Calculated properties

| crystal | space group | functional | result |
|---|---|---|---|
| CsDyCdSe3 | Cmcm, orthorhombic | r2SCAN+rVV10 | √⟨u_a²⟩ of Cd at 298 K 0.112 Å; rms displacement of Cd along the b axis at 298 K 0.142 Å; rms displacement of Cd along c at 298 K 0.102 Å; √⟨u_a²⟩ of Se at 298 K 0.104 Å; rms displacement of Se along the b axis at 298 K 0.115 Å; rms displacement of Se along c at 298 K 0.105 Å |
| Rb5LiNiSi2O8 | C2/c, monoclinic | r2SCAN+U | √⟨u_a²⟩ of O at 298 K 0.125 Å; rms displacement of O along the b axis at 298 K 0.135 Å; rms displacement of O along c at 298 K 0.121 Å |
| Cu2HgSiS4 | I-42m | r2SCAN | rms displacement of S along c at 298 K 0.097 Å; r.m.s. amplitude of thermal vibration of S transverse to the c-axis at T = 298 K 0.096 Å |
| LiNi2P3O10 | P21/m | r2SCAN+U | √⟨u_a²⟩ of Li at 298 K 0.173 Å; rms displacement of Li along the b axis at 298 K 0.174 Å; rms displacement of Li along c at 298 K 0.113 Å; √⟨u_a²⟩ of Ni at 298 K 0.075 Å; rms displacement of Ni along the b axis at 298 K 0.069 Å; rms displacement of Ni along c at 298 K 0.071 Å |
| Sr2SiTe2S2 | P21/m, monoclinic | r2SCAN+rVV10 | √⟨u_a²⟩ of Te at 298 K 0.115 Å; rms displacement of Te along the b axis at 298 K 0.146 Å; rms displacement of Te along c at 298 K 0.103 Å; √⟨u_a²⟩ of S at 298 K 0.112 Å; rms displacement of S along the b axis at 298 K 0.097 Å; rms displacement of S along c at 298 K 0.115 Å |
| CaYAgTe3 | Pnma | r2SCAN+rVV10 | √⟨u_a²⟩ of Y at 298 K 0.105 Å; rms displacement of Y along the b axis at 298 K 0.094 Å; rms displacement of Y along c at 298 K 0.105 Å; √⟨u_a²⟩ of Te at 298 K 0.104 Å; rms displacement of Te along the b axis at 298 K 0.100 Å; rms displacement of Te along c at 298 K 0.110 Å |
| AlCrS3 | Pnma, orthorhombic | r2SCAN | √⟨u_a²⟩ of S at 298 K 0.096 Å; rms displacement of S along the b axis at 298 K 0.086 Å; rms displacement of S along c at 298 K 0.094 Å |
| SrFeF4 | I4/mcm | r2SCAN+U | rms displacement of Sr along c at 298 K 0.098 Å; r.m.s. amplitude of thermal vibration of Sr transverse to the c-axis at T = 298 K 0.091 Å; rms displacement of Fe along c at 298 K 0.084 Å; r.m.s. amplitude of thermal vibration of Fe transverse to the c-axis at T = 298 K 0.136 Å; rms displacement of F along c at 298 K 0.134 Å; r.m.s. amplitude of thermal vibration of F transverse to the c-axis at T = 298 K 0.134 Å |
| La2O | P4/mmm, tetragonal | r2SCAN | rms displacement of La along c at 298 K 0.100 Å; r.m.s. amplitude of thermal vibration of La transverse to the c-axis at T = 298 K 0.107 Å; rms displacement of O along c at 298 K 0.104 Å; r.m.s. amplitude of thermal vibration of O transverse to the c-axis at T = 298 K 0.105 Å |
| phosphosiderite (FePO4·2H2O) | - | r2SCAN+U | √⟨u_a²⟩ of Fe at 298 K 0.075 Å; rms displacement of Fe along the b axis at 298 K 0.075 Å; rms displacement of Fe along c at 298 K 0.083 Å; √⟨u_a²⟩ of H at 298 K 0.148 Å; rms displacement of H along the b axis at 298 K 0.175 Å; rms displacement of H along c at 298 K 0.176 Å |
| Ba3ZnON2 | P4/mmm, tetragonal | r2SCAN | rms displacement of Ba along c at 298 K 0.097 Å; r.m.s. amplitude of thermal vibration of Ba transverse to the c-axis at T = 298 K 0.104 Å; rms displacement of Zn along c at 298 K 0.103 Å; r.m.s. amplitude of thermal vibration of Zn transverse to the c-axis at T = 298 K 0.099 Å; rms displacement of O along c at 298 K 0.104 Å; r.m.s. amplitude of thermal vibration of O transverse to the c-axis at T = 298 K 0.166 Å |
| maricite NaFePO4 | - | r2SCAN+U | √⟨u_a²⟩ of Na at 298 K 0.118 Å; rms displacement of Na along the b axis at 298 K 0.117 Å; rms displacement of Na along c at 298 K 0.104 Å; √⟨u_a²⟩ of Fe at 298 K 0.091 Å; rms displacement of Fe along the b axis at 298 K 0.094 Å; rms displacement of Fe along c at 298 K 0.093 Å |
| SrFe2(P2O7)2 | P-1, triclinic | r2SCAN+U | √⟨u_a²⟩ of P at 298 K 0.071 Å; rms displacement of P along the b axis at 298 K 0.070 Å; rms displacement of P along c at 298 K 0.075 Å; √⟨u_a²⟩ of O at 298 K 0.096 Å; rms displacement of O along the b axis at 298 K 0.098 Å; rms displacement of O along c at 298 K 0.097 Å |
| NiAs-type CuSn | P63/mmc | r2SCAN | rms displacement of Cu along c at 298 K 0.081 Å; r.m.s. amplitude of thermal vibration of Cu transverse to the c-axis at T = 298 K 0.110 Å; rms displacement of Sn along c at 298 K 0.097 Å; r.m.s. amplitude of thermal vibration of Sn transverse to the c-axis at T = 298 K 0.099 Å |
| VSbO4 | I41md, tetragonal | r2SCAN | rms displacement of V along c at 298 K 0.053 Å; r.m.s. amplitude of thermal vibration of V transverse to the c-axis at T = 298 K 0.058 Å; rms displacement of Sb along c at 298 K 0.050 Å; r.m.s. amplitude of thermal vibration of Sb transverse to the c-axis at T = 298 K 0.051 Å; rms displacement of O along c at 298 K 0.064 Å; r.m.s. amplitude of thermal vibration of O transverse to the c-axis at T = 298 K 0.073 Å |
| Ruddlesden–Popper BaLa2In2O7 | - | r2SCAN | rms displacement of Ba along c at 298 K 0.089 Å; r.m.s. amplitude of thermal vibration of Ba transverse to the c-axis at T = 298 K 0.100 Å; rms displacement of La along c at 298 K 0.067 Å; r.m.s. amplitude of thermal vibration of La transverse to the c-axis at T = 298 K 0.075 Å; rms displacement of In along c at 298 K 0.073 Å; r.m.s. amplitude of thermal vibration of In transverse to the c-axis at T = 298 K 0.060 Å |
| BaMgMnTe3 | Cmcm, orthorhombic | r2SCAN+rVV10 | √⟨u_a²⟩ of Ba at 298 K 0.105 Å; rms displacement of Ba along the b axis at 298 K 0.118 Å; rms displacement of Ba along c at 298 K 0.153 Å; √⟨u_a²⟩ of Mg at 298 K 0.139 Å; rms displacement of Mg along the b axis at 298 K 0.156 Å; rms displacement of Mg along c at 298 K 0.124 Å |
| CaLa2VO6 | P21/c, monoclinic | r2SCAN+U | √⟨u_a²⟩ of V at 298 K 0.063 Å; rms displacement of V along the b axis at 298 K 0.066 Å; rms displacement of V along c at 298 K 0.064 Å; √⟨u_a²⟩ of O at 298 K 0.087 Å; rms displacement of O along the b axis at 298 K 0.089 Å; rms displacement of O along c at 298 K 0.092 Å |
| kosnarite (KZr2(PO4)3) | - | r2SCAN | rms displacement of K along c at 298 K 0.091 Å; r.m.s. amplitude of thermal vibration of K transverse to the c-axis at T = 298 K 0.239 Å; rms displacement of Zr along c at 298 K 0.062 Å; r.m.s. amplitude of thermal vibration of Zr transverse to the c-axis at T = 298 K 0.069 Å; rms displacement of P along c at 298 K 0.075 Å; r.m.s. amplitude of thermal vibration of P transverse to the c-axis at T = 298 K 0.073 Å |
| MgHgS2 | P3m1 | r2SCAN | rms displacement of Mg along c at 298 K 0.130 Å; r.m.s. amplitude of thermal vibration of Mg transverse to the c-axis at T = 298 K 0.120 Å; rms displacement of Hg along c at 298 K 0.163 Å; r.m.s. amplitude of thermal vibration of Hg transverse to the c-axis at T = 298 K 0.175 Å; rms displacement of S along c at 298 K 0.122 Å; r.m.s. amplitude of thermal vibration of S transverse to the c-axis at T = 298 K 0.125 Å |
| NiSO4·H2O | C2/c, monoclinic | r2SCAN+U | √⟨u_a²⟩ of S at 298 K 0.068 Å; rms displacement of S along the b axis at 298 K 0.075 Å; rms displacement of S along c at 298 K 0.074 Å; √⟨u_a²⟩ of O at 298 K 0.087 Å; rms displacement of O along the b axis at 298 K 0.105 Å; rms displacement of O along c at 298 K 0.104 Å |
| LaNiBN | P4/nmm | r2SCAN | rms displacement of N along c at 298 K 0.090 Å; r.m.s. amplitude of thermal vibration of N transverse to the c-axis at T = 298 K 0.082 Å |
| Cu2Cr3HfSe8 | R-3m, rhombohedral | r2SCAN | rms displacement of Se along c at 298 K 0.089 Å; r.m.s. amplitude of thermal vibration of Se transverse to the c-axis at T = 298 K 0.088 Å |
| CsMnBr3 | P63/mmc, hexagonal | r2SCAN+U+rVV10 | rms displacement of Cs along c at 298 K 0.203 Å; r.m.s. amplitude of thermal vibration of Cs transverse to the c-axis at T = 298 K 0.163 Å; rms displacement of Mn along c at 298 K 0.135 Å; r.m.s. amplitude of thermal vibration of Mn transverse to the c-axis at T = 298 K 0.144 Å; rms displacement of Br along c at 298 K 0.155 Å; r.m.s. amplitude of thermal vibration of Br transverse to the c-axis at T = 298 K 0.146 Å |